First-principles data

| Formula | System | Functional | Remark | Result |
|---|---|---|---|---|
| Ru(0001) with 1.0 I/nm² on the terrace | etch step *Ru + *I → RuI(g) (the Ru is an adatom, and takes I from the terrace), 1.01 nm² slab cell | r2SCAN+rVV10 | not checked against measurements | ΔE_rxn (to adsorbed products) 0.44 eV |
| the reaction SiI3OCH3* → SiI2OCH3* + I* on Si-terminated ZrSi2(021) (axes c < a < b) | - | RPBE//rev-vdW-DF2 | not checked against measurements | reaction energy with each species adsorbed separately -1.52 eV |
| amorphous Si2N2O terminated with 1.7 NH2, 3.4 OH and 3.4 NH groups per nm² | etch step (*NH)(*O)Si(OH)2 + H2O(g) → (*NH)Si(OH)3 + *OH (H2O breaking the Si-O back bond; once the site has reacted with 1 H2O), Si site with initial Si-O bond lengths of 1.62, 1.63 and 1.66 Å and Si-N of 1.71 Å, cleavage of the 1.66 Å bond, 1.18 nm² surface cell | RPBE//r2SCAN+rVV10 | not checked against measurements; its edge-sharing tetrahedra may be unusually reactive; one patch of a glass that a learned potential made; one site of one small amorphous model; the surface is metastable, as it has a lower form | reaction energy ΔEr (product relative to isolated reactants) 0.47 eV |
| elementary step N2O* → N2* + O* on O-covered Rh(111) with 9.9 preadsorbed O atoms per nm² | slab cell with a surface area of 1.01 nm² | rev-vdW-DF2 | not checked against measurements; the layer rearranges into a higher form than its reference, and a lower one may exist; the search may have missed a lower arrangement of the layer | reaction energy with each species adsorbed separately -1.22 eV |
| the reaction H2O* → OH* + H* on Al/Ru-terminated RuAl(110) | - | rev-vdW-DF2 | not checked against measurements | reaction energy with each species adsorbed separately -0.92 eV |
| α-cristobalite SiO2(101) with 4.9 single silanols per nm² | reaction La-O-H* + SiH(NMe2)3 → La-O-SiH(NMe2)2* + HNMe2 (next cycle's ligand exchange; following O-H* + LaCp3 → O-La(C5H5)2* + CpH and then O-La(C5H5)2* + H2O → O-La(C5H5)(OH)* + CpH and then O-La(C5H5)(OH)* + H2O → O-La(OH)2* + CpH; the grafted La is bonded to two O and two OH of the surface), 1.63 nm² cell | RPBE//r2SCAN+rVV10 | not checked against measurements; the by-product is still bonded; the reference surface relaxed to a lower form; the starting fragment isn't quite the equation's | relative energy of the adsorbed product state before desorption (separated reactants = 0) -0.02 eV; energy required to desorb the gaseous product -0.59 eV |
| the reaction CHC(O)O* → CO2* + CH* on Pt(111) | - | r2SCAN+rVV10//rev-vdW-DF2 | not checked against measurements | reaction energy with each species adsorbed separately -1.09 eV |
| dissociation of adsorbed AlH2(CH3) into AlH(CH3)* and H* on Al-terminated Ni2Al3(10-11) | - | rev-vdW-DF2 | this method puts whole depositions too far uphill | reaction energy with each species adsorbed separately -0.04 eV |
| reaction SiH2I2* → SiH2I* + I* on Si-terminated CoSi2(111) precovered with 3.4 (EtCp) per nm² | slab cell with a surface area of 1.49 nm² | RPBE//rev-vdW-DF2 | not checked against measurements; the layer rearranges into a higher form than its reference, and a lower one may exist; the layer has a lower arrangement that the search missed | reaction energy with each species adsorbed separately -0.68 eV |
| borophosphosilicate glass with three B and two P to 14 Si (modelled as Si28B6P4O75) | reaction B-O + CH3OH → B-OCH3 + H-O of one molecule with one B-O bond, at one 1.35 Å bond picked for a low product, with the attacked B bonded to 3 O, and the leaving O to 1 B and 1 Si at an angle of 155° to the bond | rev-vdW-DF2 on r2SCAN+rVV10 geometries | the same calculation in r2SCAN+rVV10 missed its lab check on reaction energies; the glass is a bond-switching model; other bonds change too | reaction energy ΔE referenced to the isolated molecule and the bare glass, negative if favorable -0.77 eV |
| CHCCCHO(a) → CHCCCH(a) + O(a) on the Ir(100) facet | - | r2SCAN+rVV10//rev-vdW-DF2 | not checked against measurements | reaction energy with each species adsorbed separately -0.36 eV |
| Si(111), with one H on each top Si atom | etch step (*Si)3Si(OH) + H2O2(g) → (*Si)2Si(OH)2 + *Si(OH) (H2O2 breaking the Si-Si back bond), 1.15 nm² cell | r2SCAN+rVV10 | not checked against measurements | reaction energy ΔEr (product relative to isolated reactants) -3.84 eV |
| the reaction CHNH2* → CNH2* + H* on Al/Cu-terminated θ-CuAl2(101) | - | rev-vdW-DF2 | not checked against measurements | reaction energy with each species adsorbed separately 0.44 eV |
| reaction Co(tmeda)(C2H4)* → Co(tmeda)* + C2H4* on Co(0001) | tmeda: tetramethylethylenediamine | rev-vdW-DF2 | this method puts whole depositions too far uphill | reaction energy with each species adsorbed separately -0.52 eV |
| otherwise passivated Si(110):H surface | reaction Ga(CH3)2* + H* → GaCH3* + CH4(g) (elimination from an adsorbed fragment; the group's CH3 leaves with the other site's H) at two bonded surface atoms (Ge-Ga(CH3)2 and Ge-H), A_cell = 1.25 nm² | HSE06-D3(BJ)//r2SCAN+rVV10 | not checked against measurements | energy of the separated products relative to the initial state 0.76 eV; reaction energy to the infinitely separated products, at the most favorable site found 0.68 eV; ΔE_rxn to the adsorbed products, prior to product desorption 0.58 eV; energy required to desorb the gaseous product 0.18 eV |
| otherwise H-covered 3C-SiC(001)-2×1 | reaction C2H4(g) → C2H4* (addition to dangling bonds; one C atom bonds to each site) at the two atoms of one dimer (bare Si and bare Si), 1.52 nm² cell | RPBE//r2SCAN+rVV10 | not checked against measurements | ΔE_rxn from the separated reactants to the product -1.95 eV |
| reaction Al(CH3)* → Al* + CH3* on Al/Rh-terminated RhAl(110) precovered with 15.8 Al per nm² | slab cell with a surface area of 1.01 nm² | r2SCAN+rVV10//rev-vdW-DF2 | this method puts whole depositions too far uphill; the surface itself rearranges | reaction energy with each species adsorbed separately 0.45 eV |
| SiH3CH3* → SiH2CH3* + H* on NiSi(111) (Ni/Si-terminated) with 1.9 nm⁻² of preadsorbed N,N'-dimethylacetamidinate | 1.54 nm² cell, Me-amd: N,N'-dimethylacetamidinate | r2SCAN+rVV10//rev-vdW-DF2 | not checked against measurements; the layer rearranges into a higher form than its reference, and a lower one may exist; the search may have missed a lower arrangement of the layer | reaction energy with each species adsorbed separately -1.06 eV |
| clean GaAs(110) surface | etch step (*As)2(*AsBr)GaBr → the surface without it + GaBr(g) (GaBr leaving; once the site has reacted with 1 Br2), A_cell = 1.35 nm² | rev-vdW-DF2//r2SCAN+rVV10 | not checked against measurements | reaction energy (products separated) 2.03 eV; E_des of the gaseous product 0.94 eV |
| reaction MoH2Cp2* + H* → MoHCp2* + H2* on Mo(110) | - | optB88-vdW//rev-vdW-DF2 | this method puts whole depositions too far uphill; an adsorbate's ring lies on the surface, and has nearly left its metal | reaction energy with each species adsorbed separately 0.80 eV |
| glassy GeSe2 | reaction Ge-Se + H2S → Ge-SH + H-Se of one molecule with one Ge-Se bond, at one 2.39 Å bond picked as typical, with the attacked Ge bonded to 4 Se, and the leaving Se to 1 Se and 1 Ge at an angle of 102° to the bond | r2SCAN+rVV10 | this method missed its lab check on reaction energies; a learned potential made the glass; includes a lasting rearrangement of the glass | reaction energy ΔE referenced to the isolated molecule and the bare glass, negative if favorable 0.49 eV |
| reaction Ti(CH3CH(CH3)O)4* → Ti(CH3CH(CH3)O)3(CH3C(CH3)O)* + H* on Si/Ti-terminated Ti5Si3(0001) | - | optB88-vdW//rev-vdW-DF2 | this method puts whole depositions too far uphill; the program warned about an electronic state | reaction energy with each species adsorbed separately -0.51 eV |
| hydroxylated α-Al2O3(0001) slab with a terminal OH density of 5.1 nm⁻² and a bridging OH density of 5.1 nm⁻² | etch step *Al + *OH + HCl(g) → *Al-Cl + H2O(g) (HCl turning OH into H2O), A_cell = 1.37 nm² | rev-vdW-DF2//r2SCAN+rVV10 | not checked against measurements | overall reaction energy (isolated reactants to isolated products) -0.31 eV; relative energy of the adsorbed product state (separated reactants = 0) -1.09 eV; E_des of the gaseous product 0.78 eV |
| reaction AlH2(N(CH3)3)* → AlH2* + N(CH3)3* on Al/Cu-terminated η2-CuAl(001) (axes b < c < a) | - | optB88-vdW//rev-vdW-DF2 | this method puts whole depositions too far uphill | reaction energy with each species adsorbed separately 0.00 eV |
| glassy Ga2O3 | reaction Ga-O + HF → Ga-F + H-O of one molecule with one Ga-O bond, avg. over 3 typical bond sites | PBE0-D3(BJ) on r2SCAN+rVV10 geometries | the same calculation in r2SCAN+rVV10 missed its lab check on reaction energies; a learned potential made the glass; the search is unsure in glasses with a metal; many such bonds gave no path; at some sites the attacked bond doesn't fully break; at some sites it includes a lasting rearrangement of the glass | reaction energy ΔE referenced to the isolated molecule and the bare glass, negative if favorable -0.21 eV |
| the reaction Al(C2H5)2F* → Al(C2H5)2* + F* on Al-terminated NiAl(100) | - | RPBE//rev-vdW-DF2 | this method puts whole depositions too far uphill | reaction energy with each species adsorbed separately -0.25 eV |
| bare θ-TaN(0001), ending in Ta | etch step CCl4(g) → CCl (on 3 Ta) + 3 Cl (each on 3 Ta) (CCl4 breaking its C-Cl bond), 0.89 nm² cell | r2SCAN+rVV10 | not checked against measurements; its electronic state is in doubt; the surface is metastable, as it has a lower form | ΔE from the separated reactants to the product -12.22 eV |
| SiOCN (amorphous, 11 at% H, model formula Si40O40N18C10H14) | reaction Si-N + HBr → Si-Br + H-N of one molecule with one Si-N bond, Si–N scission at a site chosen as representative, 1.78 Å bond, target Si bound to 1 O, 2 N and 1 C, leaving-group N shared by 3 Si with its other bonds at 109° and 126° to the cleaved one | r2SCAN on r2SCAN+rVV10 geometries | the same calculation in r2SCAN+rVV10 missed its lab check on reaction energies; the glass is a bond-switching model; the attacked bond doesn't fully break | reaction energy ΔE referenced to the isolated molecule and the bare glass, negative if favorable 1.04 eV |
| amorphous Si52N56H16 (a model of Si-rich SiN:H at 13 at.% H concentration) | reaction Si-Si + NH3 → Si-NH2 + H-Si of one molecule with one Si-Si bond, lowest obtained in a survey of bonds of the same type | r2SCAN+rVV10 | this method missed its lab check on reaction energies; the glass is a bond-switching model | reaction energy ΔE referenced to the isolated molecule and the bare glass, negative if favorable -2.47 eV |
| the reaction MoOCl* → MoCl* + O* on Mo/Si-terminated tetragonal MoSi2(110) | - | rev-vdW-DF2 | this method puts whole depositions too far uphill | reaction energy with each species adsorbed separately 0.77 eV |
| hydroxylated monoclinic HfO2(-111), with 2.3 terminal OH and 2.3 bridging OH per nm² | reaction O-Hf(NMe2)3* + OH → O-Hf(NMe2)2(OH)* + NMe2 (ligand's substitution by a radical; following O-H* + Hf(NMe2)4 → O-Hf(NMe2)3* + HNMe2; the grafted Hf is bonded to two O of the surface), 1.31 nm² cell | rev-vdW-DF2//r2SCAN+rVV10 | not checked against measurements | reaction energy ΔE, separated reactants → separated products -1.94 eV |
| glassy WO3 | reaction W-O + HBr → W-Br + H-O of one molecule with one W-O bond, at one typical W–O bond of length 1.69 Å, with 5 O on the attacked W and 1 W on the leaving O | PBE0-D3(BJ) on r2SCAN+rVV10 geometries | the same calculation in r2SCAN+rVV10 missed its lab check on reaction energies; a learned potential made the glass; its cells are open ones, with large voids; the search is unsure in glasses with a metal; the attacked bond doesn't fully break | reaction energy ΔE referenced to the isolated molecule and the bare glass, negative if favorable -0.04 eV |